First-principles data

Within RPBE//rev-vdW-DF2, the reaction CH3C(CH)CH* → CH3CCH* + CH* on W(110) (remark: not checked against measurements) is found to have a reaction energy at infinite separation of the adsorbed species of -1.59 eV.
Within r2SCAN+rVV10//rev-vdW-DF2, *Ta(CH3)Cl4 → *TaCl4 + *CH3 on the Al-terminated (110) facet of Al3Ta (remark: this method puts whole depositions too far uphill; the program warned about an electronic state) is found to have a reaction energy at infinite separation of the adsorbed species of -0.71 eV.
Within r2SCAN+rVV10, the reaction Si-O + HF → Si-F + H-O of one molecule with one Si-O bond in amorphous SiOₓ with x = 1.5 (modelled as Si44O66) (at one 1.63 Å bond picked as typical, with the attacked Si bonded to 3 O and 1 Si, and the leaving O to 2 Si at an angle of 137° to the bond) (remark: this method missed its lab check on reaction energies; the glass is a bond-switching model) is found to have a ΔE_r with respect to the isolated gas molecule and the empty glass host (exothermic if < 0) of 0.32 eV.
The reaction Cl* + H* → HCl(g) (recombinative desorption) at neighbouring atoms of two dimers in one row (Si-Cl and Si-H) on otherwise clean Si(001)-2×1, with one Ge atom just under the site (2.36 nm² cell) was studied in RPBE//r2SCAN+rVV10 (remark: not checked against measurements), where its overall reaction energy, products separated equals 2.03 eV.
Within RPBE//rev-vdW-DF2, the reaction CH2C* → CH2* + C* on Si-terminated Mo3Si(110) (remark: not checked against measurements) is found to have a reaction energy at infinite separation of the adsorbed species of 1.20 eV.
The reaction C2H2(g) → C2H2* (addition to dangling bonds; one C atom bonds to each site) at two top atoms that surface each other across a trough (bare Si and bare Si) on otherwise H-covered Si(110) (1.25 nm² cell) was studied in rev-vdW-DF2//r2SCAN+rVV10 (remark: not checked against measurements), where its reaction energy from separated reactants to product equals -2.96 eV.
Within r2SCAN+rVV10, the reaction Mo(NMe2)4 → C8H23MoN4* + H* (by C-H scission; Mo(NMe2)4 = tetrakis(dimethylamido)molybdenum) on bare Pt(111) (1.07 nm² cell) (remark: not checked against measurements; its electronic state is in doubt) is found to have an energy change of reaction from isolated reactants to adsorbed products of -4.24 eV.
Within r2SCAN+rVV10//rev-vdW-DF2, the reaction iPr-dad* → CH3CH(CH3)NCHCNCH(CH3)CH3* + H* on Si-terminated NiSi2(111) (iPr-dad: 1,4-diisopropyl-1,4-diazabutadiene) (remark: not checked against measurements) is found to have a reaction energy at infinite separation of the adsorbed species of 0.42 eV.
Within r2SCAN+rVV10, the reaction Si-CH3 + HCl → Si-Cl + CH4 of one molecule with one Si-CH3 bond in amorphous Si40C44H60 (SiC:H, [H] = 42 at.%) (mean over 3 typical bonds) (remark: this method missed its lab check on reaction energies; the glass is a bond-switching model) is found to have an energy change on reaction (starting from the free gas and the empty glass, by-product lost to the gas phase, negative if energetically favoured) of -1.29 eV.
cyclo[CH2CH2CH2CH2CH2CH]* → cyclo[CH2CH2CH2CH2CHCH]* + H* on the Al-terminated (110) surface of Al3Ti was studied in RPBE//rev-vdW-DF2 (remark: not checked against measurements), where its reaction energy at infinite separation of the adsorbed species equals 0.39 eV.
the reaction CH3CCH* + O* → CH3CC* + OH* on the Mo(321) surface was studied in rev-vdW-DF2 (remark: not checked against measurements), where its reaction energy at infinite separation of the adsorbed species equals 0.45 eV.
The reaction PH2(tBu) → C4H10P* + H* (by P-H scission, with the H going to the surface's O, opening one of the surface's Si-O bonds; PH2(tBu) = (tert-butyl)phosphine) on amorphous SiO2 after drying, with exposed, strained Si and a free OH coverage of 1.4 per nm² (1.45 nm² cell) was studied in optB88-vdW//r2SCAN+rVV10 (remark: not checked against measurements; one patch of a glass that a learned potential made; the slab has a lower form), where its energy change of reaction from isolated reactants to adsorbed products equals -1.46 eV.
the surface reaction MoCl5(ads) + SiI3(ads) → MoCl4(ads) + SiClI3(ads) on Si-terminated tetragonal MoSi2(112) was studied in r2SCAN+rVV10//rev-vdW-DF2 (remark: this method puts whole depositions too far uphill; an adsorbate has partly split), where its reaction energy at infinite separation of the adsorbed species equals -0.05 eV.
Within HSE06-D3(BJ)//r2SCAN+rVV10, the etch step HBr(g) → Br (on 1 Ge) + H (on 1 O) (HBr splitting its H-Br bond, starting over Ge and O) on bare (110) surface of rutile GeO2 (1.07 nm² cell) (remark: not checked against measurements; sensitive to the slab's thickness) is found to have a product energy relative to the separated reactants of -1.98 eV.
cyclo[CCCH2CH2CHCHCH2CH]* → cyclo[CCCH2CHCHCHCH2CH]* + H* on Rh(211) was studied in optB88-vdW//rev-vdW-DF2 (remark: not checked against measurements), where its reaction energy at infinite separation of the adsorbed species equals -0.05 eV.
Within HSE06-D3(BJ)//r2SCAN+rVV10, the reaction [C2H5O]* + Ru(tmm)(CO)3 → [C2H5O]Ru(tmm)(CO)2* + CO (Ru(tmm)(CO)3 = tricarbonyl(trimethylenemethane)ruthenium) at a full inhibitor layer of ethanol (bound by EtOH + OH* → C2H5O* + H2O; 4.1 per nm²) on a-TiO2 with a surface OH coverage of 4.1 per nm² (1.46 nm² cell) (remark: not checked against measurements; one patch of a glass that a learned potential made) is found to have an energy change of reaction from isolated reactants to adsorbed products of 0.59 eV.
The reaction Al-N + H2O → Al-OH + H-N of one molecule with one Al-N bond in amorphous-phase Al3O3N (at one 1.82 Å bond picked as typical, with the attacked Al bonded to 2 O and 2 N, and the leaving N to 4 Al at angles of 106°, 115° and 127° to the bond) was studied in r2SCAN on r2SCAN+rVV10 geometries (remark: the same calculation in r2SCAN+rVV10 missed its lab check on reaction energies; a learned potential made the glass; other bonds change too; the search is unsure in glasses with a metal; the attacked bond doesn't fully break), where its ΔE_r with respect to the isolated gas molecule and the empty glass host (exothermic if < 0) equals 0.25 eV.
SiHCl2_ad → SiCl2_ad + H_ad on TiSi2(021) (C49 phase, Si termination, axes b > c > a) was studied in optB88-vdW//rev-vdW-DF2 (remark: not checked against measurements), where its reaction energy at infinite separation of the adsorbed species equals -0.16 eV.
Within RPBE//rev-vdW-DF2, the surface reaction CH3C(O)2CHC(CH2)O_ads → CH3C(O)2CHC(CH)O_ads + H_ads on single-crystal Ru(10-11) (remark: not checked against measurements) is found to have a reaction energy at infinite separation of the adsorbed species of 0.32 eV.
The reaction Si-O + NH3 → Si-NH2 + H-O of one molecule with one Si-O bond in a-SiOₓ (x = 1.75, Si40O70 model) (at one 1.63 Å bond picked for a low transition state, with the attacked Si bonded to 4 O, and the leaving O to 2 Si at an angle of 140° to the bond) was studied in rev-vdW-DF2 on r2SCAN+rVV10 geometries (remark: the same calculation in r2SCAN+rVV10 missed its lab check on reaction energies; the glass is a bond-switching model), where its ΔE_r with respect to the isolated gas molecule and the empty glass host (exothermic if < 0) equals 0.02 eV.
the surface reaction CHCHCH2O_ads → CCHCH2O_ads + H_ads on single-crystal Co(0001) was studied in RPBE//rev-vdW-DF2 (remark: not checked against measurements), where its reaction energy at infinite separation of the adsorbed species equals -0.22 eV.
Within r2SCAN+rVV10, the reaction O-H* + Mo(NtBu)2(NMe2)2 → O-Mo(NtBu)2(NMe2)* + HNMe2 (Mo(NtBu)2(NMe2)2 = bis(tert-butylimido)bis(dimethylamido)molybdenum) at a full inhibitor layer of ethanol (bound by EtOH + OH* → C2H5O* + H2O; 5.4 per nm²) on a-Al2O3 with a surface OH coverage of 7.2 per nm² (1.11 nm² cell) (remark: not checked against measurements; a surface atom is drawn up, over an unknown barrier; one patch of a glass that a learned potential made; the separated products may be too high; the slab has a lower form) is found to have a reaction energy from the separated reactants to the separated products of 1.22 eV.
the reaction Ru(cyclo[CCHCHCHCHCH])* → Ru* + cyclo[CCHCHCHCHCH]* on Ru/Si-terminated CsCl-type RuSi(110) was studied in optB88-vdW//rev-vdW-DF2 (remark: this method puts whole depositions too far uphill), where its reaction energy at infinite separation of the adsorbed species equals 0.53 eV.
The reaction Hf(NEtMe)4 → Hf(NEtMe)3* + NEtMe* (Hf(NEtMe)4 = tetrakis(ethylmethylamido)hafnium) on pristine Cu(111) (1.48 nm² cell) was studied in optB88-vdW//r2SCAN+rVV10 (remark: not checked against measurements), where its ΔE, separated reactants → adsorbed products, annealed surface equals -1.73 eV.
The reaction Zr(NMe2)4 → Zr(NMe2)3* + NMe2* (Zr(NMe2)4 = tetrakis(dimethylamido)zirconium) at a full inhibitor layer of (dimethylamino)trimethylsilane (bound by SiMe3(NMe2) + H* → SiC3H9* + C2H7N; 3.0 per nm²) on hydroxylated monoclinic ZrO2(-111), with 4.5 bridging OH per nm² (1.33 nm² cell) was studied in r2SCAN+rVV10 (remark: not checked against measurements; other bonds change too), where its energy change of reaction from isolated reactants to adsorbed products equals 0.96 eV.
the reaction POF3* → PF3* + O* on Ir(111) was studied in r2SCAN+rVV10//rev-vdW-DF2 (remark: not checked against measurements), where its reaction energy at infinite separation of the adsorbed species equals -0.79 eV.
Within rev-vdW-DF2//r2SCAN+rVV10, the reaction NH2* + H* → NH3(g) (recombinative desorption) at two neighbouring top atoms (Ga-NH2 and Ga-H) on otherwise H-covered GaN(0001), with one In atom in the nearest like top site that isn't bonded to the site (H on three top atoms in four, 1.05 nm² cell) (remark: not checked against measurements) is found to have an overall reaction energy, products separated of 2.34 eV, an E_rxn, adsorbed final state, no desorption of 0.70 eV and an energy of desorption of the gaseous product of 1.64 eV.
Within RPBE//rev-vdW-DF2, W(CH2)(CH3)* → W(CH3)* + CH2* on Si-terminated tetragonal WSi2(112) (remark: this method puts whole depositions too far uphill; the surface itself rearranges) is found to have a reaction energy at infinite separation of the adsorbed species of 0.07 eV.
the reaction CH3N(CH)CH2CN(CH3)CH3* + O* → CH3N(C)CH2CN(CH3)CH3* + OH* on Ni(111) was studied in r2SCAN+rVV10//rev-vdW-DF2 (remark: not checked against measurements), where its reaction energy at infinite separation of the adsorbed species equals -0.36 eV.
Within rev-vdW-DF2, Al(CH3)2ClI_ads → Al(CH3)2Cl_ads + I_ads on aluminum-terminated theta-phase CuAl2(001) (remark: this method puts whole depositions too far uphill) is found to have a reaction energy at infinite separation of the adsorbed species of -0.13 eV.
Within rev-vdW-DF2, the reaction NHNH* → 2 NH* on N/Ti-terminated TiN(100) (remark: not checked against measurements) is found to have a reaction energy at infinite separation of the adsorbed species of 0.05 eV.
Within r2SCAN+rVV10, the reaction HfCpCl3 → Hf(C5H5)Cl2* + Cl* (HfCpCl3 = trichloro(cyclopentadienyl)hafnium) on amorphous MoO3 with 4.1 OH/nm² (model of the native oxide on Mo) (1.46 nm² cell) (remark: not checked against measurements; one patch of a glass that a learned potential made) is found to have an energy change of reaction from isolated reactants to adsorbed products of -1.01 eV.